Calculated properties

Compound  System  Functional  Remark  ⁶⁷Zn quadrupole coupling C_Q (eQV_zz/h) [MHz]
amorphous InGaZnO4  Zn atom (bonded to 4 O; 2.69 Å from the defect) at interstitial H (charge +1; as a hydroxyl; nearest metals Ga at 2.3 Å, In at 2.6 Å, Ga at 2.6 Å, Zn at 2.7 Å and Ga at 2.9 Å)  HSE06 on r²SCAN geometries  such values missed their lab check; a learned potential made the glass; the sign means little, as η is near 1  21.4